DFT (r2SCAN) predicts that the (001) facet of SrEr2S4 (space group Pnma) (terminated by S over S and Sr) (remark: 4f levels left out) has a height of occupied surface states above the valence-band maximum (VBM) of 0.13 eV and a mean tensile surface stress (τ_11 + τ_22)/2 of 0.4 N/m.
hybrid DFT (HSE06) predicts that S on Si's site next to Sb on Si's site in diamond cubic Si (space group Fd-3m) has a net spin moment at charge +1 of 0 μ_B and a net spin moment at charge 0 of 1 μ_B.
hybrid DFT (HSE06) predicts that In on Cd's site in CdAlAsSe (space group R3m) has an ε(+1/0) − E_v of 1.99 eV and a donor ionization energy (+1/0) of 0.02 eV.
DFT (r2SCAN) predicts that the (100) facet of CaIrIn2Ga2 (space group Pmma) (terminated by half a layer of Ga over In) has a Δz of surface Ga (positive away from the slab center) of -0.26 Å.
r2SCAN+rVV10 with HSE06 band edges predicts that a S-site vacancy (V(S)) in δ-GeS2 (Wyckoff position 16d at (0, 0.25, 0.01)) (remark: further charges may be stable) has a zero-phonon line energy E_ZPL for capture of a hole by the defect with charge -1 of 2.43 eV, a lattice relaxation energy for hole capture by the -1 charge state of 0.47 eV, an average phonon energy for hole capture in charge state -1 of 28 meV, a S (Huang–Rhys, lower bound) for h⁺ capture at q = -1 of 16.5, a classical barrier ΔE_b for non-radiative hole capture in the -1 charge state of 2.06 eV and a peak photon energy emitted if hole capture by the -1 charge state is radiative of 1.96 eV.
PBE0 predicts that a C–C defect pair (C(O)–C(O)) in monoclinic HfO2 (remark: a level of C_O–C_O may be missing) has an ε(+2/+1) − E_v of 3.93 eV, an ε(+1/0) − E_v of 4.06 eV, an acceptor ionization energy (0/−1) of 4.52 eV, an ε(−1/−2) − E_v of 4.66 eV and an ε(−2/−4) − E_v of 5.16 eV.
DFT (r2SCAN) gives the (10-1) surface of PdScF6 (space group P-1) (ending in F over 2 F) a Δz of surface F (positive away from the slab center) of -0.14 Å.
DFT (r2SCAN) gives the (0001) facet of Ni2Si3 (space group P63/mmc) (terminated by Si over Ni) a mean tensile surface stress (τ_11 + τ_22)/2 of -0.2 N/m.
r2SCAN+rVV10 with HSE06 band edges gives Eu on Hg's site in HgIn4P4S (space group R3m) (in the growth that favours it most) a defect formation energy at the valence band maximum (q = 0) of 1.12 eV.
hybrid DFT (HSE06) gives the (001) surface of Sr5W3O14 (space group Cc) (ending in Sr over Sr and O, from the bulk band edges) an ionization potential (IP) of 4.22 eV.
r2SCAN with HSE06 band edges gives Fe on Mg's site in MgSiAsP (space group I212121) (in the growth that favours it most) a formation energy (E_F = E_g/2) of 1.12 eV.
r2SCAN+U predicts that the (10-12) surface of Fe2BP3O12 (space group P63/m) (ending in O over half a plane of O, half a plane of O, half a plane of O, P, P, Fe and 2 O, from the bulk band edges) has a CBM depth below vacuum of 6.82 eV.